| crystal | symmetry | theory | formation energy [eV per atom] |
|---|---|---|---|
| CrZr$_3$Se$_8$ | No. 166 | r2SCAN+rVV10 | -1.3 |